Calculated properties

| compound | symmetry | system | theory | remark | result |
|---|---|---|---|---|---|
| beta-silicon carbide | - | Co atom occupying a Si lattice site (Co<sub>Si</sub>), net spin 0 μB at charge +1 and 1 μB at charge 0 | DD-r²SCAN | a lower electronic state was found; such values missed their lab check | vertical emission energy for radiative electron capture at charge state +1 1.10 eV; optical ionization energy (vertical) for electron detrapping from charge 0 1.93 eV; vertical transition energy for radiative hole capture, initial charge state 0 0.67 eV; E<sub>abs</sub> for hole photoemission to the valence band from q = +1 (vertical) 1.51 eV |
| alpha-quartz silica | - | Li–C complex (Li<sub>i</sub>–C<sub>O</sub>), net spin 2 μB at charge +1 and 1 μB at charge 0, in a metastable form at charge +1 | HISS | the pair isn't bound at some charges; such values missed their lab check | vertical emission energy for radiative electron capture at charge state +1 4.96 eV; optical ionization energy (vertical) for electron detrapping from charge 0 8.02 eV; vertical transition energy for radiative hole capture, initial charge state 0 0.95 eV; E<sub>abs</sub> for hole photoemission to the valence band from q = +1 (vertical) 4.02 eV |
| ZB indium phosphide | - | As atom occupying an In lattice site (As<sub>In</sub>), net spin 1 μB at charge +1 and 0 μB at charge 0 | DFT-r2SCAN | such energies were too low in their lab check | vertical emission energy for radiative electron capture at charge state +1 0.22 eV; optical ionization energy (vertical) for electron detrapping from charge 0 0.56 eV; vertical transition energy for radiative hole capture, initial charge state 0 0.47 eV; E<sub>abs</sub> for hole photoemission to the valence band from q = +1 (vertical) 0.81 eV |
| baddeleyite-type hafnia | - | F–Ca complex (F<sub>i</sub>–Ca<sub>Hf</sub>), net spin 1 μB at charge -2 and 0 μB at charge -3, in a metastable form at charge -3 | HISS | one charge is never the lowest (negative U); such values missed their lab check | vertical emission energy for radiative electron capture at charge state -2 1.80 eV; optical ionization energy (vertical) for electron detrapping from charge -3 5.36 eV |
| 2H-aluminum nitride | - | Sb atom occupying a N lattice site (Sb<sub>N</sub>), net spin 2 μB at charge +2 and 1 μB at charge +1 | DD-r²SCAN | the spin is unsure; such values missed their lab check | vertical emission energy for radiative electron capture at charge state +2 4.09 eV; optical ionization energy (vertical) for electron detrapping from charge +1 5.45 eV; vertical transition energy for radiative hole capture, initial charge state +1 1.19 eV; E<sub>abs</sub> for hole photoemission to the valence band from q = +2 (vertical) 2.56 eV |
| monoclinic zirconium dioxide | - | As atom occupying an O lattice site (As<sub>O</sub>), on the O site with 3 Zr neighbours at a mean 2.09 Å, net spin 0 μB at charge +5 and 1 μB at charge +4, in a metastable form at charge +4 | HISS | it has rearranged away from the named sites; one charge is never the lowest (negative U); such values missed their lab check | vertical emission energy for radiative electron capture at charge state +5 1.45 eV; optical ionization energy (vertical) for electron detrapping from charge +4 3.67 eV |
| β-silicon nitride | #176 | Ti–C complex (Ti<sub>Si</sub>–C<sub>Si</sub>), net spin 1 μB at charge -1 and 0 μB at charge -2, in a metastable form at charge -1 | DD-r²SCAN | the spin is unsure; a lower electronic state was found; such values missed their lab check | vertical emission energy for radiative electron capture at charge state -1 1.61 eV; optical ionization energy (vertical) for electron detrapping from charge -2 4.44 eV; vertical transition energy for radiative hole capture, initial charge state -2 2.52 eV; E<sub>abs</sub> for hole photoemission to the valence band from q = -1 (vertical) 5.34 eV |
| diamond-cubic Ge | Fd-3m | B on Ge's site next to S on Ge's site, net spin 0 μB at charge +1 and 1 μB at charge 0 | DFT-HSE06 | such energies were too low in their lab check | vertical emission energy for radiative electron capture at charge state +1 0.31 eV; optical ionization energy (vertical) for electron detrapping from charge 0 0.66 eV; vertical transition energy for radiative hole capture, initial charge state 0 0.13 eV; E<sub>abs</sub> for hole photoemission to the valence band from q = +1 (vertical) 0.48 eV |
| cubic diamond (carbon) | - | Co substitutional (Co<sub>C</sub>), net spin 0 μB at charge +1 and 1 μB at charge 0 | HISS | such values missed their lab check | vertical emission energy for radiative electron capture at charge state +1 3.70 eV; optical ionization energy (vertical) for electron detrapping from charge 0 4.26 eV; vertical transition energy for radiative hole capture, initial charge state 0 1.76 eV; E<sub>abs</sub> for hole photoemission to the valence band from q = +1 (vertical) 2.32 eV |
| rutile tin dioxide | - | Fe atom occupying a Sn lattice site (Fe<sub>Sn</sub>), net spin 3 μB at charge +1 and 4 μB at charge 0 | HISS | a lower electronic state was found; such values missed their lab check | vertical emission energy for radiative electron capture at charge state +1 2.32 eV; E<sub>abs</sub> for hole photoemission to the valence band from q = +1 (vertical) 1.74 eV |
| wurtzite gallium nitride | - | Mg–Be complex (Mg<sub>Ga</sub>–Be<sub>Ga</sub>), net spin 1 μB at charge -1 and 0 μB at charge -2 | HISS | the pair isn't bound at some charges; such values missed their lab check | vertical emission energy for radiative electron capture at charge state -1 1.86 eV; optical ionization energy (vertical) for electron detrapping from charge -2 3.50 eV; vertical transition energy for radiative hole capture, initial charge state -2 0.56 eV; E<sub>abs</sub> for hole photoemission to the valence band from q = -1 (vertical) 2.20 eV |
| cubic boron arsenide | - | Sc atom occupying a B lattice site (Sc<sub>B</sub>), net spin 1 μB at charge +1 and 0 μB at charge 0 | HISS | it has rearranged away from the named sites; such values missed their lab check | vertical emission energy for radiative electron capture at charge state +1 1.38 eV; E<sub>abs</sub> for hole photoemission to the valence band from q = +1 (vertical) 0.77 eV |
| diamond cubic Si | Fd-3m | C on Si's site next to Te on Si's site, net spin 1 μB at charge +1 and 0 μB at charge 0 | DD-r²SCAN | such values missed their lab check | vertical emission energy for radiative electron capture at charge state +1 0.51 eV; optical ionization energy (vertical) for electron detrapping from charge 0 0.74 eV; vertical transition energy for radiative hole capture, initial charge state 0 0.41 eV; E<sub>abs</sub> for hole photoemission to the valence band from q = +1 (vertical) 0.64 eV |
| zinc blende aluminum arsenide | #216 | O atom occupying an As lattice site (O<sub>As</sub>), net spin 0 μB at charge +1 and 1 μB at charge 0 | DFT-r2SCAN | such energies were too low in their lab check | vertical emission energy for radiative electron capture at charge state +1 0.29 eV; optical ionization energy (vertical) for electron detrapping from charge 0 1.17 eV; vertical transition energy for radiative hole capture, initial charge state 0 0.64 eV; E<sub>abs</sub> for hole photoemission to the valence band from q = +1 (vertical) 1.52 eV |
| HfZrO<sub>4</sub> (HZO) | #7 | vacancy–Sc complex (Vac<sub>O</sub>–Sc<sub>Hf</sub>), on the O site with 2 Hf + 2 Zr neighbours at a mean 2.19 Å, net spin 1 μB at charge -2 and 0 μB at charge -3, in a metastable form at charge -3 | DD-r²SCAN | the pair isn't bound at some charges; the host also self-traps holes; such values missed their lab check | vertical transition energy for radiative hole capture, initial charge state -3 5.23 eV |
| bixbyite indium(III) oxide | - | H–C complex (H<sub>i</sub>–C<sub>O</sub>), net spin 1 μB at charge +2 and 0 μB at charge +1 | DFT-r2SCAN | it has rearranged away from the named sites; one charge is never the lowest (negative U); the host also self-traps holes; such energies were too low in their lab check | vertical transition energy for radiative hole capture, initial charge state +1 0.56 eV |